Calculated properties

When Pb4Zr2TiSnO12 (I4mm) is calculated with MACE-MPA-0+D3(BJ) (machine-learned potential) (remark: doubtful: the cell and its end members may not have kept one structure), the energy of mixing from Pb2ZrTiO6 and Pb2ZrSnO6 in the P4mm structure is 2.693 meV/atom.